Q: What does HSE06 ΔSCF on r2SCAN geometries give for an In atom (with a share of the trapped electrons; neighbours O at 2.14, 2.19, 2.26 and 2.43 Å; nearest metal Ga at 2.67 Å; 2.54 Å from the defect) at interstitial H (charge -1; as a hydroxyl; nearest metals Ga at 2.4 Å, In at 2.5 Å, Zn at 2.6 Å, In at 2.6 Å and Ga at 3.5 Å) in InGaZnO4 quenched into the amorphous state at 3 K ps⁻¹ (remark: not checked against measurements; a learned potential made the glass; metals trap two of the electrons, and in HSE06 such forms are almost never as stable as charge +1; includes a lasting rearrangement of the glass; without the cell's charged background, about 0.2 eV higher per unit of positive charge)?
A: The core-level In 3d binding-energy shift (relative to its element's mean in the defect-free film) is -0.15 eV.